Simulation summary

Formula & Space group & Functional & Remark & Result \\
\hline
KPt$_{2}$ & No. 191 & r2SCAN+rVV10 & the magnetic order is undecided & magnetic moment 0.00 μ_B/atom \\
NiCoO$_{2}$ & No. 166 & r2SCAN+U & - & ρ 6.61 g cm⁻³; energy relative to the most stable decomposition products 3 meV/atom \\
LiZn$_{6}$IO$_{4}$F$_{12}$ & No. 47 & r2SCAN+rVV10 & - & shear modulus of elasticity 37 GPa; modulus of elasticity 100 GPa \\
CaScO$_{2}$ & No. 166 & r²SCAN & - & magnetic moment 0.00 μ_B/atom \\